Hf2TiPd4As4 in Pm, no. 6, free carriers (electrons) by HSE06+SOC => maximum S²σ/τ at 300 K 2.8 ×10¹⁰ W/(m K² s), maximum S²σ/τ at 600 K 5.6 ×10¹⁰ W/(m K² s), maximum S²σ/τ at 900 K 5.8 ×10¹⁰ W/(m K² s)
Hg2As3Br in C2/c, electrons by r2SCAN+SOC => thermoelectric power at 300 K and a carrier density of 1e+18 cm⁻³ -468 μV/K, thermoelectric power at 300 K and a carrier density of 1e+19 cm⁻³ -276 μV/K, thermoelectric power at 300 K and a carrier density of 1e+20 cm⁻³ -115 μV/K, thermoelectric power at 300 K and a carrier density of 1e+21 cm⁻³ -31 μV/K
NaNd3GeS7 in P6_3, no. 173 by DFT-r2SCAN => mean vibrational wavenumber of the Na sublattice 227 cm-1, mean vibrational wavenumber of the Nd sublattice 105 cm-1, mean vibrational wavenumber of the Ge sublattice 214 cm-1, mean vibrational wavenumber of the S sublattice 236 cm-1
Cd3Te2S in P3m1 by r2SCAN+rVV10 and r2SCAN => single-crystal elastic constant C11 69.8 GPa, single-crystal elastic constant C12 36.4 GPa, single-crystal elastic constant C13 33.6 GPa, single-crystal elastic constant C33 77.0 GPa, single-crystal elastic constant C44 11.6 GPa, single-crystal elastic constant C14 -5.9 GPa
calcium ferrite-type CaAl2O4 in Pnma, electrons by r2SCAN+SOC => maximum S²σ/τ at 300 K 5.5 ×10¹⁰ W/(m K² s), maximum S²σ/τ at 600 K 15 ×10¹⁰ W/(m K² s), maximum S²σ/τ at 900 K 28 ×10¹⁰ W/(m K² s)
SrB4O7 in Pmn21 by DFT-r2SCAN => root-mean-square displacement of strontium atoms along a at 298 K 0.077 angstrom, u_rms(Sr) along b at 298 K 0.080 angstrom, rms thermal displacement of Sr atoms parallel to c at 298 K 0.073 angstrom, root-mean-square displacement of boron atoms along a at 298 K 0.058 angstrom, u_rms(B) along b at 298 K 0.058 angstrom, rms thermal displacement of B atoms parallel to c at 298 K 0.058 angstrom
LaNbO4 in P2/c, electrons by HSE06+SOC => thermoelectric power at 300 K and a carrier density of 1e+18 cm⁻³ -621 μV/K, thermoelectric power at 300 K and a carrier density of 1e+19 cm⁻³ -423 μV/K, thermoelectric power at 300 K and a carrier density of 1e+20 cm⁻³ -232 μV/K, thermoelectric power at 300 K and a carrier density of 1e+21 cm⁻³ -77 μV/K
pyrochlore Y2Ge2O7 in Fd-3m by DFT-r2SCAN => electron Fröhlich parameter αe 1.50, electron polaron binding energy 113 meV, electron-polaron mass m_pol 0.45 mₑ, average energy of the polar longitudinal-optic modes 74 meV
NaPb2IO6 in P2_1/c, no. 14, holes by r2SCAN+SOC => thermoelectric power at 300 K and a carrier density of 1e+18 cm⁻³ 701 μV/K, thermoelectric power at 300 K and a carrier density of 1e+19 cm⁻³ 503 μV/K, thermoelectric power at 300 K and a carrier density of 1e+20 cm⁻³ 306 μV/K, thermoelectric power at 300 K and a carrier density of 1e+21 cm⁻³ 119 μV/K
KP in P212121, electrons by HSE06+SOC => thermoelectric power at 300 K and a carrier density of 1e+18 cm⁻³ -475 μV/K, thermoelectric power at 300 K and a carrier density of 1e+19 cm⁻³ -280 μV/K, thermoelectric power at 300 K and a carrier density of 1e+20 cm⁻³ -110 μV/K, thermoelectric power at 300 K and a carrier density of 1e+21 cm⁻³ -33 μV/K
YBiOS2 in P4/nmm, no. 129 by r2SCAN and r2SCAN+rVV10 => highest LO frequency of the IR-active modes 576 cm-1
Bi3TiO7 in C222_1, no. 20 by DFT-r2SCAN => total magnetic moment per atom 0.03 μB per atom
Mn5SnO12 in C2/m, no. 12, 300 K by r2SCAN+U+rVV10 => percentage ratio of third-order to harmonic forces under classical thermal sampling 13, four-phonon percentage of the total scattering rate of heat-carrying phonons 5
K2Co(HPO3)2·2H2O in C2/m by r2SCAN+U and HSE06 => highest LO frequency of the IR-active modes 3534 cm-1
NiCu7 in Fm-3m, no. 225 by DFT-r2SCAN => Raman efficiency (strongest line) 0 ×10⁻⁹ per cm per sr, Raman scattering efficiency integrated over the whole spectrum 0 ×10⁻⁹ per cm per sr
C15 TaV2, 300 K by DFT-r2SCAN (remark: metallic, and in good metals electrons carry most of the heat; the lattice part leaves out scattering by electrons, so may be too high) => κel at 300 K from the Wiedemann–Franz relation 7.0 W/(m·K), κL 28 W/(m·K), κ_lat without phonon-isotope scattering 28 W/(m·K), lattice thermal conductivity κL for 100 nm grains 14 W/(m·K), lattice thermal diffusivity (D_lat) 11 mm²/s, CV per unit volume 2.57 MJ/(m³ K), heat-capacity-weighted relative anharmonic linewidth (% of phonon frequency) 0.26
SrY2O4 in Cmcm, electrons by r2SCAN+SOC => thermoelectric power at 900 K and a carrier density of 1e+18 cm⁻³ -607 μV/K, thermoelectric power at 900 K and a carrier density of 1e+19 cm⁻³ -409 μV/K, thermoelectric power at 900 K and a carrier density of 1e+20 cm⁻³ -218 μV/K, thermoelectric power at 900 K and a carrier density of 1e+21 cm⁻³ -72 μV/K
Ca2CrO4Cl in Pbcm, at 600 K by r2SCAN+U => CV per unit volume 2.54 MJ/(m³ K)
RhSnTe in P2_1/c, no. 14 by DFT-r2SCAN (remark: without LO-TO splitting) => top zone-centre optical mode 226 cm-1
Mg6HfO8 in Fm-3m, no. 225, 600 K by DFT-r2SCAN => median mean free path of heat-carrying phonons 21 nm, median speed of heat-carrying phonons 4.1 km s⁻¹, median relaxation time of heat-carrying phonons 3.9 ps
Hg2BeTe3 in Cmc2_1, no. 36 by r2SCAN+SOC (remark: The undoped crystal's own electrons and holes change the coefficient by 10 μV/K or more up to 10¹⁸ per cm³ at 900 K, and the second set's often at heavier doping and lower temperature too. Those values hang on the gap, and on giving electrons and holes the same relaxation time. r2SCAN usually makes a gap too narrow. HSE06 gives these bands a gap of 0.93 eV) => intrinsic carrier density at 300 K 1.8e+13 per cm³, intrinsic carrier density at 600 K 2.1e+16 per cm³, intrinsic carrier density at 900 K 3.5e+17 per cm³
Ba3Mg2Cu2P4 in P-3m1, no. 164, 600 K by DFT-r2SCAN => cutoff frequency for 50% of the phonon heat transport in 100 nm grains 73 cm-1, cutoff frequency for 90% of the phonon heat transport in 100 nm grains 211 cm-1
In2Se3 in R-3c, at 300 K by r2SCAN+rVV10 => κL 2.1 W/(m·K), κ_lat without phonon-isotope scattering 2.1 W/(m·K), lattice thermal conductivity κL for 100 nm grains 1.5 W/(m·K), lattice thermal diffusivity (D_lat) 1.3 mm²/s, CV per unit volume 1.57 MJ/(m³ K), heat-capacity-weighted relative anharmonic linewidth (% of phonon frequency) 3.2; vs expt.: In2Se3 (α): thermal conductivity = 1.05 W/(m K) (300 K)
SrLaAl3O7 in Cmm2, no. 35, 600 K by DFT-r2SCAN => intragrain lattice thermal conductivity along a for a grain size of 100 nm 1.9 W/(m·K), lattice thermal conductivity along the b axis within a single 100 nm grain 2.0 W/(m·K), c-axis lattice thermal conductivity of a single 100 nm grain 1.4 W/(m·K)